LDA predicts that selenium (space group #152) (-1.5% biaxial strain in the (0001) plane) has an energy relative to the unstrained cell of 2.331 meV/atom and a mean in-plane stress, positive in tension of -0.778 GPa.
rev-vdW-DF2 predicts that MoS$_2$Se$_2$W (space group #6) (+1% biaxial strain in the (001) plane) has an energy relative to the unstrained cell of 2.736 meV/atom and a mean in-plane stress, positive in tension of 2.379 GPa.
PET-OMat-S (machine-learned potential) predicts that iron(II) chromite (space group #227) (+1% uniaxial strain along [110]) has an energy relative to the unstrained cell of 0.685 meV/atom and a uniaxial stress, positive in tension of 1.949 GPa.
SevenNet-0 (machine-learned potential) gives indium metaphosphate (space group #9) (+1.6% biaxial strain in the (001) plane) an energy relative to the unstrained cell of 2.350 meV/atom and a mean in-plane stress, positive in tension of 1.675 GPa.
non-SCC DFTB (tight binding) gives SiO2 (space group P6322) (-1.5% biaxial strain in the (11-20) plane) an energy relative to the unstrained cell of 0.599 meV/atom and a mean in-plane stress, positive in tension of -0.901 GPa.
RPBE predicts that thallium tetrafluoroaluminate (space group #123) (+1.5% uniaxial strain along [001]) has an energy relative to the unstrained cell of 0.642 meV/atom and a uniaxial stress, positive in tension of 0.900 GPa.
r²SCAN gives cubic Y2O3 (space group Ia-3) (+1.2% biaxial strain in the (001) plane) an energy relative to the unstrained cell of 2.713 meV/atom and a mean in-plane stress, positive in tension of 2.578 GPa.
PET-OMat-S (machine-learned potential) predicts that AlCoCuTi (space group #99) (-0.8% biaxial strain in the (001) plane) has an energy relative to the unstrained cell of 0.701 meV/atom and a mean in-plane stress, positive in tension of -1.101 GPa.
PET-MAD-S 1.6 (machine-learned potential) predicts that CN$_3$Nb$_2$Sc$_2$ (space group #166) (-1% biaxial strain in the (0001) plane) has an energy relative to the unstrained cell of 3.312 meV/atom and a mean in-plane stress, positive in tension of -4.690 GPa.
SevenNet-l3i5 (machine-learned potential) gives Cu3VSeS3 (space group R3m) (+2.25% biaxial strain in the (0001) plane, other dimensions held) an energy relative to the unstrained cell of 5.507 meV/atom and a mean in-plane stress, positive in tension of 1.847 GPa.
MEAM (force field) gives rock-salt titanium monocarbide (space group #225) (-0.75% biaxial strain in the (001) plane) an energy relative to the unstrained cell of 2.280 meV/atom and a mean in-plane stress, positive in tension of -4.570 GPa.
SevenNet-0 (machine-learned potential) predicts that antiperovskite Cr3GaN (space group Pm-3m) (-1.2% biaxial strain in the (001) plane) has an energy relative to the unstrained cell of 4.118 meV/atom and a mean in-plane stress, positive in tension of -4.972 GPa.